LiZnAsS4 (I-4) was studied in r2SCAN, where its shortest As–S bond length equals 2.18 Å, its shortest Zn–S bond length equals 2.33 Å and its shortest Li–S bond length equals 2.44 Å.

tetragonal Ti4VRh3 (No. 123) was studied in r2SCAN, where its shortest Ti–Rh bond length equals 2.64 Å and its shortest Ti–V bond length equals 2.68 Å.